1. tetragonal W$_3$Si$_4$ (#139), (100) surface plane, 6.3 Å slab: GGA-PBEsol surface energy 3.19 J/m²
2. tetragonal Pb$_4$CaS$_5$ (#87), neutral calcium-on-lead antisite defect, 40-atom simulation cell, with respect to the elemental phases: GGA-PBEsol defect formation energy -3.23 eV
3. monoclinic ordered In$_{0.4}$Al$_{0.6}$N (#5), (100) surface plane, 7.3 Å slab: N12 electron affinity 3.30 eV
4. monoclinic ZrMnSrN$_3$ (#11), (001) surface plane, 14.6 Å slab: r²SCAN net moment 0.43 μB per atom
5. tetragonal Pd$_4$W (#87), (001) surface plane, 3.8 Å slab: DFT-LDA work function 5.41 eV
6. ScMo2Al4 (I4/mmm), (101) surface, 12.3 Å film: GGA-PBEsol density of states within about 0.2 eV of the Fermi level 0.510 states/eV per atom
7. monoclinic Ge$_5$Si (#10), gallium on the silicon site, 1/8 substitution: r²SCAN lattice constant a 6.898 Å, lattice constant b 3.984 Å, lattice constant c 9.757 Å, mean distance from the doped site to its 4 nearest neighbours 2.432 Å, change in volume per atom 0.285 %
8. rhombohedral YMg$_5$ (#155), neutral magnesium-site vacancy (next to 9 Mg and 3 Y), 24-site supercell: MGGAC density of states within about 0.4 eV of the Fermi level 0.565 states/eV per atom
9. Ti3Zr2C2N3 (C2/m), (100) surface, 9.0 Å film: vdW-DF-cx density of states within about 0.2 eV of the Fermi level 0.425 states/eV per atom
10. monoclinic aluminium sulfide (Al$_2$S$_3$) (#12): MACE-MPA-0+D3(BJ) (machine-learned potential) volume 18.6 Å³ per atom
11. Ti3MoCu2 (P4/mmm), (110) surface, 4.4 Å film: r²SCAN mean distance to the nearest neighbour 2.487 Å, distance between the film's outermost nuclei 2.258 Å, shortest distance between two atoms 2.451 Å
12. Al$_2$Ga$_2$Mn$_3$, film, in (100) orientation,, thickness ≈ 8 Å, indices referred to the ordered cell, Sn substituted for the outermost Al: r²SCAN work function 4.51 eV
13. monoclinic ordered Cd$_{0.2}$Zn$_{0.8}$Se$_{0.3}$S$_{0.5}$Te$_{0.2}$ (#5): Stillinger-Weber (force field) transverse speed of sound in a polycrystal 2.518 km/s, elastic Debye temperature 293.4 K
14. cubic InCu$_4$Ag (#216), neutral indium-on-copper antisite defect, 24-site supercell: HSE density of states within about 0.4 eV of the Fermi level 0.282 states/eV per atom
15. orthorhombic Cu$_2$SiSe$_3$ (#44), chlorine on the selenium site (next to 3 Cu and 1 Si), 1/15 substitution: r²SCAN substitution energy 0.38 eV
16. monoclinic Pb$_7$S$_5$Se$_2$ (#12), tin on the lead site (site 4 of 4), 1/21 substitution: HISS+SOC (remark: doubtful: the cells may differ in a second way, such as a distortion that only some of them made, so their differences needn't come from the stated change) theoretical widest gap near the Fermi level 0.713 eV, theoretical gap between filled and empty levels 0.713 eV
17. monoclinic CdAt$_3$ (#5): HISS theoretical widest gap near the Fermi level 2.609 eV, theoretical gap between filled and empty levels 2.609 eV
18. tetragonal Ru$_2$Ta (#141): HSEsol density of states within about 0.4 eV of the Fermi level 0.718 states/eV per atom
19. orthorhombic ordered BaMg$_2$In$_{1.5}$Ga$_{0.5}$ (#21): GGA-PBEsol density of states within about 0.4 eV of the Fermi level 0.639 states/eV per atom
20. CaAuZn2 (Cmcm), (001) surface, 10.2 Å film: GGA-PBEsol work function 3.91 eV
21. monoclinic Ti$_3$SiO$_8$ (#8), neutral oxygen-site vacancy (site 3 of 8), 36-atom simulation cell, with respect to the elemental phases: vdW-DF-C09 (remark: doubtful: it includes the strain energy of another functional's geometry) defect formation energy 6.43 eV
22. In6GaPAs6 (Imm2), Sn substituting for In (site 4 of 6), 1 in 12: PBEsol+D3(BJ) (remark: doubtful: it includes the strain energy of another functional's geometry) substitution energy 0.81 eV
23. monoclinic PtMnSe$_4$ (#12): rev-vdW-DF2+U (remark: not the ground state) net moment 0.53 μB per atom
24. hexagonal EuMg$_2$ (#194), (10-10) surface plane, 5.4 Å slab: HSE theoretical band gap 0.00 eV
25. In8Te3Se4S (P3m1), neutral In vacancy (site 4 of 8), 48-atom cell: DFT-LDA (remark: doubtful) net spin moment of the cell 0.000 μB, largest spin moment on one atom 0.000 μB
26. orthorhombic Al$_2$AuCa (#63): GGA-PBEsol volume 19.6 Å³ per atom
27. cubic In$_2$Sc$_6$N (#225), (111) surface plane, 15.4 Å slab: GGA-PBEsol density of states within about 0.2 eV of the Fermi level 1.056 states/eV per atom
28. triclinic PtNi$_3$Pd$_8$ (#1): HSE (remark: doubtful: it includes the strain energy of another functional's geometry) energy of mixing from Pd2Ni and Pd2Pt in the C2/m structure -32.50 meV/atom
29. rhombohedral WMoPbK$_2$O$_8$ (#160): HSE volume 17.2 Å³ per atom
30. stannite CCdTS (#121), mercury on the copper site, 1/8 substitution: N12 (remark: doubtful: it includes the strain energy of another functional's geometry) substitution energy 1.31 eV
31. trigonal Sn$_2$CuCo (#164), (10-10) surface plane, 13.8 Å slab: r²SCAN theoretical band gap 0.00 eV
32. rhombohedral Sn$_3$TiS$_8$ (#166), neutral titanium interstitial, 24-atom simulation cell, with respect to the elemental phases: DFT-LDA (remark: doubtful: it includes the strain energy of another functional's geometry) defect formation energy -4.07 eV